First-principles data

Sc<sub>3</sub>AsSe<sub>2</sub> [Immm] | r²SCAN | percent change in lattice parameter a per 1% change in volume: 0.33 | percent change in lattice parameter b per 1% change in volume: 0.31 | axial strain ε<sub>c</sub> (%) at a volume strain of 1%: 0.36
Pd5InP [P4/mmm] | r²SCAN | percent change in lattice parameter a per 1% change in volume: 0.32 | axial strain ε<sub>c</sub> (%) at a volume strain of 1%: 0.37
Hf<sub>5</sub>Al<sub>3</sub> [P6<sub>3</sub>/mcm] | r²SCAN | percent change in lattice parameter a per 1% change in volume: 0.29 | axial strain ε<sub>c</sub> (%) at a volume strain of 1%: 0.41
Li<sub>2</sub>VF<sub>6</sub> [P4<sub>2</sub>/mnm] | r²SCAN+U | percent change in lattice parameter a per 1% change in volume: 0.32 | axial strain ε<sub>c</sub> (%) at a volume strain of 1%: 0.35
CaAl<sub>2</sub>Te<sub>4</sub> [P4/nbm] | r²SCAN+rVV10 | percent change in lattice parameter a per 1% change in volume: 0.40 | axial strain ε<sub>c</sub> (%) at a volume strain of 1%: 0.20
monoclinic AlNbO4 [C2/m] | r²SCAN | percent change in lattice parameter a per 1% change in volume: 0.35 | percent change in lattice parameter b per 1% change in volume: 0.31 | axial strain ε<sub>c</sub> (%) at a volume strain of 1%: 0.32
wurtzite BeO [P63mc] | r²SCAN | percent change in lattice parameter a per 1% change in volume: 0.34 | axial strain ε<sub>c</sub> (%) at a volume strain of 1%: 0.33
NaBS2 [R-3c] | r²SCAN | percent change in lattice parameter a per 1% change in volume: 0.24 | axial strain ε<sub>c</sub> (%) at a volume strain of 1%: 0.53
AgPdF6 [P-1] | r²SCAN | percent change in lattice parameter a per 1% change in volume: 0.41 | percent change in lattice parameter b per 1% change in volume: 0.45 | axial strain ε<sub>c</sub> (%) at a volume strain of 1%: 0.09
ZrVGe [I4/mmm] | r²SCAN | percent change in lattice parameter a per 1% change in volume: 0.37 | axial strain ε<sub>c</sub> (%) at a volume strain of 1%: 0.26
BaSe<sub>2</sub>O<sub>5</sub> [P2<sub>1</sub>/c] | r²SCAN | percent change in lattice parameter a per 1% change in volume: 0.25 | percent change in lattice parameter b per 1% change in volume: 0.44 | axial strain ε<sub>c</sub> (%) at a volume strain of 1%: 0.31
FeCuSb [P4/nmm] | r²SCAN | percent change in lattice parameter a per 1% change in volume: 0.33 | axial strain ε<sub>c</sub> (%) at a volume strain of 1%: 0.34
LaCo<sub>2</sub>As<sub>2</sub> [I4/mmm] | r²SCAN | percent change in lattice parameter a per 1% change in volume: 0.11 | axial strain ε<sub>c</sub> (%) at a volume strain of 1%: 0.78
Ag4P2S7 [C2/c] | r²SCAN | percent change in lattice parameter a per 1% change in volume: 0.23 | percent change in lattice parameter b per 1% change in volume: 0.35 | axial strain ε<sub>c</sub> (%) at a volume strain of 1%: 0.29
BaMoF<sub>6</sub> [P-1] | r²SCAN+U | percent change in lattice parameter a per 1% change in volume: 0.29 | percent change in lattice parameter b per 1% change in volume: 0.39 | axial strain ε<sub>c</sub> (%) at a volume strain of 1%: 0.35
MnGa<sub>2</sub>Se<sub>4</sub> [I-42m] | r²SCAN | percent change in lattice parameter a per 1% change in volume: 0.25 | axial strain ε<sub>c</sub> (%) at a volume strain of 1%: 0.49